Computed values

Rh in Fm-3m, No. 225, (111) cleavage through a layer of substitutional Cd on Rh sites, 4.0 Cd per nm² or 1 per 4 primitive cells of the plane, neutral cell, cut between atomic planes 2.19 Å apart by DFT-r2SCAN (remark: not checked against measurements; r2SCAN probably overstates the clean faces' magnetism) -> energy per unit cross-sectional area to cleave into two relaxed surfaces 3.78 J/m2